DFT results

gas-phase reaction MoOF4 + Si(OOH)(OSiH3)3 → MoO(OOSi(OSiH3)3)F3 + HF, second reactant: a molecular model of a hydroperoxide; surface modeled: silica / ωB97X-D3(BJ) (remark: another of the model's groups binds in the highest saddle, which may lie too low) / ΔS‡(298 K, 1 bar) relative to separated reactants on the singlet surface -214.7 J/(mol K) / ZPE correction to the singlet barrier height measured from the isolated reactants -2.9 kJ mol⁻¹
the gas-phase reaction HfCpCl3 + Si(OSiH3)3 → HfCpCl2 + SiCl(OSiH3)3, second reactant: a molecular model of an E′ centre, which is a threefold Si with an unpaired electron; surface modeled: silica / ωB97X-D3(BJ) / entropy of activation at 298 K and 1 bar (doublet pathway, from separated reactants) -227.9 J/(mol K) / zero-point energy of the doublet transition state relative to the separated reactants 5.7 kJ mol⁻¹
MoO2Cl2 + HI → MoO2ClI + HCl (gas-phase protonolysis) / ωB97X-D3(BJ) / ΔS‡(298 K, 1 bar) relative to separated reactants on the singlet surface -144.7 J/(mol K) / ZPE correction to the singlet barrier height measured from the isolated reactants -2.2 kJ mol⁻¹
oxygen atom transfer between OsO4 and CO to give OsO3 and CO2 in the gas phase / ωB97X-D3(BJ) (remark: spin-contaminated) / ΔS‡(298 K, 1 bar) relative to separated reactants on the singlet surface -122.1 J/(mol K) / ZPE correction to the singlet barrier height measured from the isolated reactants 0.4 kJ mol⁻¹
gas-phase oxidative addition Pt(acac)2 + SiH4 → PtH(SiH3)(acac)2, acac: acetylacetonate / ωB97X-D3(BJ) / ΔS‡(298 K, 1 bar) relative to separated reactants on the singlet surface -112.5 J/(mol K) / ZPE correction to the singlet barrier height measured from the isolated reactants 0.1 kJ mol⁻¹
AlF3 + H2O2 → Al(OOH)F2 + HF (gas-phase protonolysis) / ωB97X-D3(BJ) / ΔS‡(298 K, 1 bar) relative to separated reactants on the singlet surface -145.7 J/(mol K) / ZPE correction to the singlet barrier height measured from the isolated reactants 1.2 kJ mol⁻¹
vapor-phase ligand metathesis of Ga(CH3)3 with Si2H6 giving GaH(CH3)2 and CH3SiH2SiH3 / ωB97X-D3(BJ) / ΔS‡(298 K, 1 bar) relative to separated reactants on the singlet surface -174.0 J/(mol K) / ZPE correction to the singlet barrier height measured from the isolated reactants 11.2 kJ mol⁻¹
bimolecular gas-phase insertion step GeH2 + SiH4 → GeH3SiH3 / ωB97X-D3(BJ) / ΔS‡(298 K, 1 bar) relative to separated reactants on the singlet surface -125.9 J/(mol K) / ZPE correction to the singlet barrier height measured from the isolated reactants 9.4 kJ mol⁻¹
vapor-phase ligand metathesis of IrF6 with Al(CH3)2Cl giving IrClF5 and Al(CH3)2F / ωB97X-D3(BJ) / activation entropy at 298 K and 1 bar (from separated reactants, quartet path) -138.2 J/(mol K) / zero-point contribution to the activation enthalpy (from separated reactants, quartet path) -4.3 kJ/mol
gas-phase oxidative-addition pathway from PtCl2(CO)2 + SiH4 to PtH(SiH3)Cl2(CO)2 / ωB97X-D3(BJ) / ΔS‡(298 K, 1 bar) relative to separated reactants on the singlet surface -118.7 J/(mol K) / ZPE correction to the singlet barrier height measured from the isolated reactants 1.0 kJ mol⁻¹
gas-phase reaction HfI4 + Si(OH)(OSiH3)3 → Hf(OSi(OSiH3)3)I3 + HI, second reactant: a molecular model of a lone silanol; surface modeled: silica / ωB97X-D3(BJ) (remark: another of the model's groups binds in the highest saddle, which may lie too low) / ΔS‡(298 K, 1 bar) relative to separated reactants on the singlet surface -231.2 J/(mol K) / ZPE correction to the singlet barrier height measured from the isolated reactants -8.0 kJ mol⁻¹
gas-phase reaction CoCp(CO) + Si(OH)2(OSiH3)2 → CoH(OSi(OH)(OSiH3)2)Cp(CO), second reactant: a molecular model of a geminal silanol; surface modeled: silica / ωB97X-D3(BJ) / ΔS‡(298 K, 1 bar) from separated reactants on the triplet surface -197.4 J/(mol K) / ΔZPE‡ relative to separated reactants (triplet path) -9.4 kJ mol⁻¹
the gas-phase ligand exchange Al(C2H5)3 + SiH2Cl2 → Al(C2H5)2Cl + SiH2ClCH2CH3 / ωB97X-D3(BJ) / ΔS‡(298 K, 1 bar) relative to separated reactants on the singlet surface -203.1 J/(mol K) / ZPE correction to the singlet barrier height measured from the isolated reactants 9.9 kJ mol⁻¹
the gas-phase ligand exchange NbBr5 + Si2H6 → NbHBr4 + SiH3SiH2Br / ωB97X-D3(BJ) / ΔS‡(298 K, 1 bar) relative to separated reactants on the singlet surface -165.4 J/(mol K) / ZPE correction to the singlet barrier height measured from the isolated reactants 5.5 kJ mol⁻¹
the gas-phase abstraction Ir(EtCp)(cod) + CH3 → Ir(cyclo[CH2CH2CHCHCH2CHCHCH])(EtCp) + CH4, cod: 1,5-cyclooctadiene / ωB97X-D3(BJ) / entropy of activation at 298 K and 1 bar (doublet pathway, from separated reactants) -134.9 J/(mol K) / zero-point energy of the doublet transition state relative to the separated reactants -3.5 kJ mol⁻¹
gas-phase protolysis Ir(MeCp)(cod) + CH3OH → Ir(CH3O)(cod) + MeCpH, MeCpH: 1-methylcyclopentadiene, cod: 1,5-cyclooctadiene / ωB97X-D3(BJ) / ΔS‡(298 K, 1 bar) relative to separated reactants on the singlet surface -176.4 J/(mol K) / ZPE correction to the singlet barrier height measured from the isolated reactants -6.5 kJ mol⁻¹